{"formula": "YSiHBrF3", "sg": "P2/m", "xc": "r2SCAN with independent particles and HSE06's gap", "spread in the absorption edge across light polarizations [eV]": 2.79, "independent-particle electronic dielectric constant": 2.86, "theoretical maximum solar cell efficiency for a film 500 nm thick [%]": 2.8, "α at λ = 589 nm [per μm]": 0.00}
{"formula": "NaHf2BO2", "sg": "P-3m1", "xc": "r2SCAN", "shear elastic modulus [GPa]": 79, "elastic modulus (E) [GPa]": 196}
{"formula": "Al4C2SeS", "sg": "#82", "case": "(112) face", "xc": "r2SCAN", "remark": "may be polar", "surface energy per unit area [J/m2]": 2.0}
{"formula": "Fe4CoGe2", "sg": "#166", "case": "(11-20) face", "xc": "r2SCAN", "work function [eV]": 4.6}